DFT results

When Ba₄SrAu₂O₈ (space group I4/mmm) is calculated with r2SCAN, the magnitude of e²qQ/h at the Sr site is 14.3 MHz, the max. NQR freq. (Sr) is 2.38 MHz, the oxygen electric field gradient (V_zz) is 15.0 ×10²¹ V/m², the EFG asymmetry parameter η at the O site is 0.15, the magnitude of e²qQ/h at the O site is 9.30 MHz and the max. NQR freq. (O) is 2.78 MHz. When Ti₄O₇ (space group C2/m) is calculated with r²SCAN+U shifted to the HSE06 gap, the theoretical E_onset − E_g is 0.14 eV, the lowest photon energy with direct absorption coefficient α_dir ≥ 10 μm⁻¹ is 4.12 eV, the direct absorption coefficient at 589 nm is 0.00 per μm and the ideal solar cell efficiency η (thickness L = 0.5 μm, direct absorption) is 14.3 %. When Cu₂HfSi (space group Cmcm) is calculated with r2SCAN, the Fermi-level DOS projected onto Cu 3d orbitals (per eV per Cu atom) is 0.081, the Fermi-level DOS projected onto Hf 5d orbitals (per eV per Hf atom) is 0.72 and the Fermi-level DOS projected onto Si 3p orbitals (per eV per Si atom) is 0.11. When Ca₂AgAu (space group Pmc2₁) is calculated with r2SCAN, the mean atomic volume is 25.8 Å³/atom. When Sc₂Hf₃Fe₂ (space group C2/m) is calculated with r2SCAN, the ΔH_f is 0.00 eV/atom. We ran r2SCAN on Mg4Pt2In3 (space group C2/m) and found that its unscreened free-carrier plasma energy ħω_p is 5.04 eV, its lowest of the three principal unscreened plasma energies is 4.13 eV, its energy of the lowest plasmon mode is 12.71 eV, its localised surface plasmon Q factor (−ε_1/ε_2) for 633 nm light is 0.56, its solar absorptivity of the opaque material is 32 % and its visible transmittance T_vis at a film thickness of 10 nm is 23 %. We ran r²SCAN+rVV10 on AuInI₄ (space group I-4) and found that its magnitude of e²qQ/h at the I site is 810 MHz and its max. NQR freq. (I) is 216 MHz. When YNi₄Rh₂ (space group I4/mmm) is calculated with r2SCAN, the ΔH_f is -0.24 eV/atom.